When a surface Ni atom (bonded to 4 Si, and to Cl and Zr of the adsorbate; level with the adsorbate-free surface's top heavy atom; one of 2 alike) beside intact adsorbed ZrCl4 on bare NiSi(010), in the setting Pnma, whose b is the shortest axis (coverage 0.89 per nm²) is calculated with r2SCAN+rVV10 (remark: the thin slab distorts; the surface is metastable, as it has a lower form; a bond of the surface opens), the shortest Ni-Si bond distance is 2.28 Å, the maximum Ni–Si bond length is 2.49 Å, the Ni–Cl bond length to the adsorbate is 2.29 Å and the Ni–Zr bond length to the adsorbate is 3.01 Å.